First-principles data

otherwise H-covered Si(001)-2×1, reaction SnH3* → SnH* + H2(g) (elimination from an adsorbed fragment; the group's H leaves with one of its own H atoms) at the two atoms of one dimer (Si-SnH3 and Si-H), 2.36 nm² cell | r2SCAN+rVV10 (remark: the surface rearranged as it relaxed) | zero-point correction to the activation barrier -0.08 eV | zero-point correction to the reaction energy (to the separated products) -0.10 eV
interstitial O in a non-crystalline In-Ga-Zn mixed oxide (In:Ga:Zn = 2:1:1 by moles of metal), site whose q = 0 relaxed structure is a peroxide, cation distances 2.01 Å (Ga) and 2.18 Å (In) for one O, 2.20, 2.21 and 2.60 Å (all In) for the other | HISS (remark: a learned potential made the glass; not checked against measurements, and a related check on crystals missed; a single hole may be bound too weakly; one site in one model) | transition level below conduction band (0/-1) 0.95 eV | transition level below conduction band (-1/-2) 1.15 eV | transition level above valence band (0/-1) 2.43 eV | transition level above valence band (-1/-2) 2.23 eV
clean TiN(100) surface, reaction [C2H3O2]* + HfCl4 → Cl* + [C2H3O2]HfCl3* at a full inhibitor layer of acetic acid (bound by AcOH → C2H3O2* + ½ H2; 5.6 per nm²), at a gas pressure of 10 Pa, in a 1.78 nm² simulation cell | transition-state theory on rev-vdW-DF2//r2SCAN+rVV10 (remark: not checked against measurements; from a constrained structure, not a true saddle; in the adsorbed product the ligand only bridges to the surface; other bonds change too; with estimated vibrations) | log10 of the reverse rate constant in s⁻¹ (250 °C) -4.3
dication [Ru(C2H4NO2)(H2O)4]²⁺ in water, octahedral, doublet, ligand bound by 1 amine N and 1 carboxyl O; ligand, in any protonation state: glycinate | ωB97M-V/SMD//B3LYP-D4 with 12 explicit outer waters | total intrinsic atomic orbital charge on the outer waters 0.61 e